DFT results

Task: estimate the r²SCAN result for La₂GaSn in Amm2 (in the unit cell of Sr₂GaSn).
Answer: mean distance to the nearest neighbour 3.152 Å and mean distance from the La site to its 7 nearest neighbours 3.445 Å